Computed values

crystal, space group, system, functional, WF [eV]
Mg7VO8(100), Fm-3m, -, DFT-r2SCAN, 3.00
Zr3Ga(001), Pmma, -, DFT-r2SCAN, 3.39
Mn3Fe9Sn8, R-3m, (10-11) surface, DFT-r2SCAN, 4.35
Cs2Ti5O10, Cmcm, (001) surface, DFT-r2SCAN, 1.33
Zr5Al3C, P63/mcm, (21-30) surface, DFT-r2SCAN, 4.44
Hf5Si3N(10-11), P6_3/mcm, -, DFT-r2SCAN, 3.43
WCo5(10-10), P6_3/mmc, -, DFT-r2SCAN, 4.82
LaMgSn(101), Pnma, -, DFT-r2SCAN, 2.86
CaLa3Ga4, Pmmn, "(001) surface, another cut", DFT-PBEsol, 2.57
Pt8Zn(301), I4/mmm, -, DFT-r2SCAN, 5.54
Y2Pd(211), I4/mcm, -, DFT-r2SCAN, 3.28
La2Ni2S(10-17), R-3m, -, DFT-r2SCAN, 2.89
MgPd4(001), I4/m, -, DFT-r2SCAN, 4.60
Pt2Sb3(11-26), R-3, -, DFT-r2SCAN, 4.68
Na7Li, P4/mmm, (112) surface, DFT-r2SCAN, 2.89
Zr3W2Si3C(11-22), P6_3/mcm, -, DFT-r2SCAN, 3.87
NiSn(31-1), C2/m, spin polarisation off, DFT-r2SCAN, 4.47
filled skutterudite NdOs4P12(100), -, -, DFT-r2SCAN, 4.60
HfZrRu2(331), Fm-3m, -, DFT-r2SCAN, 3.76
LaCoSi3(31-4), C2/m, spin polarisation off, DFT-r2SCAN, 3.74
HfZr2Ge(110), P4_2/n, -, DFT-PBEsol, 3.58
RbNb2O4(010), Amm2, -, DFT-r2SCAN, 3.55
Hf7N(11-22), P6_3/mmc, -, DFT-PBEsol, 3.30
RhPt3Sb4, P2/m, (011) surface, DFT-r2SCAN, 4.64
V3CS, Cmcm, (010) surface, DFT-r2SCAN, 4.80
TiW2Ga2B4, Immm, (010) surface, DFT-r2SCAN, 3.83
Zr3AlGe2Si3(150), Cmcm, -, DFT-r2SCAN, 3.89
Ta6NbPdSe, P4/nmm, (001) surface, rev-vdW-DF2, 4.15
BaYSn2Se(001), P4/nmm, -, r²SCAN+rVV10, 1.95
Sr3Pt2(11-20), R-3, -, r²SCAN+rVV10, 2.64
NaZr3N4(01-18), R-3m, -, DFT-r2SCAN, 2.40
Ti2C (dititanium carbide), I4_1/amd, (001) surface, DFT-r2SCAN, 3.94